Computed values

Task: estimate the r2SCAN+rVV10 result for the reaction Si-O + H2S → Si-SH + H-O of one molecule with one Si-O bond in amorphous SiO2 network averaging 1/6 OH group per Si atom (model stoichiometry Si36O75H6) (initial state with the molecule next to one representative site: d(Si–O) = 1.61 Å, ∠Si–O–Si = 156°, attacked Si neighbors 4 O, leaving O neighbors 2 Si) (remark: the glass is a bond-switching model).
Answer: distance of the departing oxygen atom from the attacked silicon atom 1.61 Å, d(Si–S) between the attacked atom and the S from the molecule 4.02 Å, S(molecule)–H(transferred) distance 1.33 Å and interatomic distance between the departing O and the migrating H 2.43 Å

Task: estimate the r2SCAN+rVV10 result for the reaction Si-O + H2 → Si-H + H-O of one molecule with one Si-O bond in a-Al2SiO5 (at one Si–O bond, 1.57 Å long, picked to give a low transition state, the attacked Si bound to 4 O and the leaving O bound to 1 Si and 1 Al at 121° to the bond, with the molecule beside it prior to reaction) (remark: a learned potential made the glass).
Answer: distance of the departing oxygen atom from the attacked silicon atom 1.58 Å, distance between the attacked Si and the attacking H of the molecule 3.12 Å, distance between the molecule's attacking and transferred hydrogen atoms 0.74 Å and interatomic distance between the departing O and the migrating H 2.24 Å

Task: estimate the r2SCAN+rVV10 result for the reaction Si-O + HBr → Si-Br + H-O of one molecule with one Si-O bond in amorphous Si4O5N2 (at one 1.62 Å bond picked for a low transition state, with the attacked Si bonded to 2 O and 2 N, and the leaving O to 2 Si at an angle of 132° to the bond, in the product) (remark: a learned potential made the glass; the attacked bond doesn't fully break).
Answer: distance of the departing oxygen atom from the attacked silicon atom 1.86 Å, d(Si–Br) between the attacked atom and the Br from the molecule 2.35 Å, Br(molecule)–H(transferred) distance 3.00 Å and interatomic distance between the departing O and the migrating H 1.02 Å